Calculated properties

bixbyite In2O3 (Ia-3), Ti on In's site next to Zn on In's site, charge +1, spin 1/2, on the In site with 6 O at a mean 2.19 Å and the In site with 6 O at a mean 2.19 Å, about C1 symmetry, nucleus: In with 6 O at 2.15 to 2.26 Å, 2.26 Å from the atom with the most spin; PBEsol on HSE06 geometries (remark: a lower, rearranged state exists); ¹¹⁵In nuclear quadrupole coupling constant 156 MHz; integrated spin magnetization in the atom's Voronoi volume -0.004 electrons